CaCu3Ga4 (P4/mmm) by r²SCAN → plasma frequency 6.86 eV, rms Fermi velocity 9.26 ×10⁵ m/s, resistivity times mean free path 10.2 ×10⁻¹⁶ Ω m², lowest plasma frequency 5.03 eV, highest plasma frequency 7.61 eV, resistivity times mean free path along best axis 8.43 ×10⁻¹⁶ Ω m²